Simulation summary

r2SCAN+U run on rhodonite (manganese(II) metasilicate), (0 1 -1)-oriented surface, top layer a half-occupied layer of O, then Mn (out of MnO), O (out of MnO), a half-occupied layer of O and Si finished: atom-projected moment m of the Mn atoms closest to the surface = 4.03 μ_B
r2SCAN run on ScCoP [Pnma, No. 62], (0 0 1)-oriented surface, top layer Sc, then P finished: tensile surface stress τ averaged over in-plane directions = 2.1 N/m
r2SCAN+rVV10 run on Ag2CdSnSe2S2 [Fmm2, No. 42] finished: calculated smallest valence-to-conduction band separation at the same k-point = 0.31 eV, calculated energy gap including spin-orbit interaction = 0.30 eV
HSE06 run on β-HgS [F-43m], Cl on S's site finished: donor level (+/0) above E_v = 0.39 eV, donor level (+/0) below E_c = 0.00 eV
r2SCAN run on β-brass (CuZn) [Pm-3m, No. 221], (1 1 1)-oriented surface, top layer a half-occupied layer of Cu, then Zn finished: E_vac − E_F = 4.48 eV
r2SCAN with HSE06 band edges run on Hf7ZrO16 [P1], interstitial O, in the growth that favours it most (remark: further charges may be stable) finished: formation energy at the VBM for charge state +1 = 1.93 eV, formation energy at the VBM for charge state 0 = 2.75 eV, formation energy at the VBM for charge state -1 = 5.32 eV, formation energy at the VBM for charge state -2 = 7.11 eV
r2SCAN with HSE06 band edges run on beta-carborundum, substitutional zirconium on the silicon site (ZrSi), growth conditions most conducive to defect formation finished: formation energy at the VBM for charge state 0 = 3.51 eV
HSE06 run on GaN (gallium mononitride) [P6_3mc, No. 186], tantalum interstitial migration, wurtzite, charge state +2, unpaired electrons: 1 finished: migration barrier in the (0 0 1) plane = 1.22 eV
r2SCAN run on Ca2RuO4 (dicalcium ruthenate) [P2_1/c, No. 14], tantalum dissolved at low concentration (remark: it replaces Ru) finished: solution energy referenced to the solute chemical potential at saturation = 0.40 eV, change in volume on solute incorporation = 4.6 Å³ per solute atom
r2SCAN with HSE06 band edges run on Sr2ScGaO5 [Ima2, No. 46], scandium vacancy (VSc), growth conditions most conducive to defect formation finished: formation energy at the VBM for charge state +3 = 2.35 eV, formation energy at the VBM for charge state +2 = 2.64 eV, formation energy at the VBM for charge state +1 = 3.37 eV, formation energy at the VBM for charge state -1 = 5.73 eV, formation energy at the VBM for charge state -2 = 7.00 eV, formation energy at the VBM for charge state -3 = 8.74 eV
r2SCAN run on MgSn(BO3)2 [R-3], (0001) surface, ending in half a plane of Mg over BO3, from the bulk band edges finished: ionization energy = 6.02 eV
HSE06 run on sulvanite Cu3VS4 [P-43m], N on S's site finished: acceptor level (0/−) above E_v = 0.65 eV, acceptor level (0/−) below E_c = 1.38 eV